{"formula": "InP (indium monophosphide)", "case": "point defect As_P, N_defect = 1E+20 cm-3, zero defect charge", "xc": "r2SCAN + T-matrix and Boltzmann transport", "remark": "this method missed its lab check", "average phonon-defect scattering rate at 0.5 THz due to force-constant changes only [ns⁻¹]": 0.00065, "average phonon-defect scattering rate at 1 THz due to force-constant changes only [ns⁻¹]": 0.019, "average phonon-defect scattering rate at 1.5 THz due to force-constant changes only [ns⁻¹]": 0.39, "average phonon-defect scattering rate at 2 THz due to force-constant changes only [ns⁻¹]": 6.5, "average phonon-defect scattering rate at 3 THz due to force-constant changes only [ns⁻¹]": 4.1}
{"formula": "Nb5Sb4", "sg": "I4/m", "case": "r2SCAN structure", "xc": "r2SCAN meta-GGA", "ballistic-limit conductance per cross-sectional area, current crossing the (001) plane [×10¹⁵ S/m²]": 0.339, "ballistic-limit conductance per cross-sectional area, current crossing the (100) plane [×10¹⁵ S/m²]": 0.288, "ballistic-limit conductance per cross-sectional area, current crossing the (110) plane [×10¹⁵ S/m²]": 0.262, "ballistic-limit conductance per cross-sectional area, current crossing the (101) plane [×10¹⁵ S/m²]": 0.334, "ballistic-limit conductance per cross-sectional area, current crossing the (111) plane [×10¹⁵ S/m²]": 0.330}